| formula | functional | remark | result |
|---|---|---|---|
| Cmcm V2B3(010) on P42/mnm TiO2(100) | r2SCAN+rVV10 | this method failed a lab check: work of separation | ideal work of separation 2.44 J/m^2 |
| cubic V3Si(110)/trigonal Si3N4(10-10) junction | r2SCAN+rVV10 | this method failed a lab check: work of separation | ideal work of separation 3.85 J/m^2 |
| orthorhombic Si2CN4(100)/TiSi2-type RuAl2(111) junction | r2SCAN+rVV10 | - | ideal work of separation 1.86 J/m^2; shortest nearest-neighbor distance across the interface 1.82 angstrom; interface dipole (ID) 0.431 eV |
| tetragonal Sn(110)/cubic SrPd2(111) junction | r2SCAN+rVV10 | - | ideal work of separation 2.15 J/m^2; shortest nearest-neighbor distance across the interface 2.53 angstrom; work function of Sn minus that of SrPd2 1.64 eV |
| I41/amd Mo2N(101) on F-43m DyNiSb(110) | r2SCAN+rVV10 | this method failed a lab check: work of separation | ideal work of separation 3.29 J/m^2 |
| Fm-3m LaH2(110) on Ibam Ti6Ge5(011) | r2SCAN+rVV10 | - | ideal work of separation 1.80 J/m^2; shortest nearest-neighbor distance across the interface 1.89 angstrom; work function of LaH2 minus that of Ti6Ge5 -2.20 eV |
| Cmcm CaPtO3(110) on I-42d CuGaS2(110) | r2SCAN+rVV10 | - | ideal work of separation 1.74 J/m^2; shortest nearest-neighbor distance across the interface 1.92 angstrom; interface dipole (ID) -0.269 eV |
| orthorhombic CaH2(011)/double perovskite Ca3WO6(10-1) junction | r2SCAN+rVV10 | - | ideal work of separation 1.79 J/m^2; shortest nearest-neighbor distance across the interface 2.24 angstrom; interface dipole (ID) -0.247 eV |
| TiSi2(010) [Cmcm]/413 MAX phase AlTi4N3(0001) junction | r2SCAN+rVV10 | - | ideal work of separation 5.13 J/m^2; shortest nearest-neighbor distance across the interface 2.58 angstrom; work function of TiSi2 minus that of AlTi4N3 0.375 eV |
| P63/mmc C(0001) on F-43m InSb(110) | r2SCAN+rVV10 | this method failed a lab check: work of separation | ideal work of separation 0.212 J/m^2 |
| Fm-3m Pt(100) on Pbcn MgTe2O5(110) | r2SCAN+rVV10 | this method failed a lab check: work of separation | ideal work of separation 0.986 J/m^2 |
| hexagonal Ni3N(10-11)/monoclinic As2Se3(010) junction | r2SCAN+rVV10 | this method failed a lab check: work of separation | ideal work of separation 2.40 J/m^2 |